H2O adsorbed on a full inhibitor layer of acetic acid (bound by AcOH + OH* → C2H3O2* + H2O; 3.9 per nm²) on amorphous Ta2O5 with 4.7 OH per nm² (1.27 nm² cell) was studied in r2SCAN+rVV10 (remark: includes a rearrangement of the surface; one patch of a glass that a learned potential made; the reference surface relaxed to a lower form; the slab has a lower form), where its shortest distance from the molecule's O to the surface's Ta equals 2.13 Å, its shortest distance from the molecule's H to the surface's O equals 1.57 Å, its elongation of the molecule's most stretched O-H bond on adsorption equals 6 % and its net Bader charge of the adsorbed molecule equals 0.02 e.